First-principles data

Compound	System	Method	Remark	⁷¹Ga quadrupolar coupling constant C_Q [MHz]	EFG tensor asymmetry
amorphous InGaZnO4 (cooled at 3 K/ps)	Ga atom (bonded to 4 O; to 5 O without the defect; 2.75 Å from the defect) at an O vacancy holding one H (charge -1; as H on metal; the missing O was bonded to 1 In, 1 Ga and 2 Zn; nearest metals Ga at 1.2 Å, Ga at 1.7 Å, Ga at 2.8 Å, Zn at 3.0 Å and In at 3.3 Å)	r²SCAN	such values missed their lab check; a learned potential made the glass; it may ionize in a larger cell; metals trap two of the electrons, and in HSE06 such forms are almost never as stable as charge +1	14.2	0.33